DFT results

Q: What does r2SCAN give for Ti6GaSb in Pm-3?
A: The Fermi-level density of states g(EF) in the presence of SOC is 0.97 per eV per atom.

Q: What does r2SCAN+rVV10 give for AgSe₆I₂ in P1̄, #2?
A: The Fermi-level density of states g(EF) in the presence of SOC is 0.55 per eV per atom.